r2SCAN+rVV10 predicts that wurtzite Zn0.67Mg0.33O:Li (8.33% of cation sites) with compensating O vacancies (4.17% of O sites) (0 GPa, Zn28Mg16Li4O46 quasirandom supercell, single configuration) has a mean Li bond length of 1.891 Å.